Compound, Space group, System, Theory, Remark, Result
Sr4PtZr3O12, P-1, -, DFT-r2SCAN, without LO-TO splitting, top optical phonon 805 cm⁻¹
CaCl2·6H2O, P321, -, r²SCAN and r²SCAN+rVV10, -, largest Pockels coefficient 1.24 pm/V; largest n3r 4.74 pm/V; largest n3r over the permittivity along the field 0.86 pm/V
Ga3PSe3, Pmn2_1, temp. 300 K, DFT-r2SCAN, -, cubic forces at classical thermal displacements percent of harmonic 17; four phonon percent of heat carrying phonons scattering 14; tunnelling percent of conductivity 1
holmium monoarsenide (HoAs), Fm-3m, -, DFT-HSE06, -, undoped Seebeck coefficient (300 K) -6 μV/K; undoped Seebeck coefficient (600 K) -10 μV/K; undoped Seebeck coefficient (900 K) -14 μV/K